First-principles data

* hydroxylated m-HfO2(-111) surface with terminal OH, bridging OH and H2O coverages of 2.3, 2.3 and 2.3 nm⁻², C atom (bonded to 2 H, C and S) of intact adsorbed EtSH, coverage 0.76 per nm²: r2SCAN on r2SCAN+rVV10 geometries ground-state partial charge on C from Bader analysis -0.09 e, Q_Bader of C (final state, incl. core-hole charge) -1.08 e, core-hole-induced increase in the adsorbate's Bader electron count (overestimates CT) 0.15